First-principles data

Crystal & Space group & Case & Theory & Density of electronic states g(E) within roughly 0.2 eV on either side of the Fermi level [states/eV per atom] \\
\hline
Pb$_3$Ba(0001) slab & R$\bar{3}$m, no. 166 & slab thickness = 22.9 Å & optB88-vdW & 0.480 \\